We ran DFT (r2SCAN) on UZrC2 [No. 166] and found that its ΔH_f is -0.63 eV per atom.
When Li(NH3)Cl [Cmc21] is calculated with vdW-DF-cx, the volume per atom is 11.9 Å3/atom.
We ran r2SCAN, of the electrons alone, at long wavelengths on RbNi2Se3 [No. 166] and found that its birefringence is 1.811 and its real part of the refractive index is 3.562.
We ran r2SCAN+rVV10 on ThBC [No. 12] and found that its theoretical E_g is 0.00 eV.